* lonsdaleite germanium, 2H diamond input geometry: GFN1-xTB (tight binding) bulk modulus 70 GPa; vs observed: Ge (4-coordinated, Fd-3m): bulk modulus = 75 GPa